MgNbVO6 in Cm; LDA+U; volume: 11.3 Å³ per atom
cubic AlNb2Mo in #225; rMS-RPBEl; volume: 16.8 Å³ per atom
orthorhombic Hf3Nb3Pt2 in #25, -3% uniaxial strain along [010]; GGA-PBEsol; volume: 17.6 Å³ per atom
cubic MgScCuZn in #215; PET-MAD-S 1.6 (machine-learned potential); volume: 17.0 Å³ per atom
Cs4PtO4 in C2/m; GGA-PBEsol; volume: 23.5 Å³ per atom
trigonal Cr6Al2O in #164; MACE-MPA-0 (machine-learned potential) (remark: doubtful: it relaxed to a cell whose proportions differ from the given one's by over 8%); volume: 16.6 Å³ per atom
orthorhombic Zr2FeCo2 in #71; SevenNet-l3i5 (machine-learned potential); volume: 15.7 Å³ per atom
Pb2CoSbO6 in Fm-3m; PET-OMat-S (machine-learned potential); volume: 13.0 Å³ per atom